{"formula": "NaMgN", "sg": "R3m", "xc": "r²SCAN+rVV10", "bulk modulus B [GPa]": 57}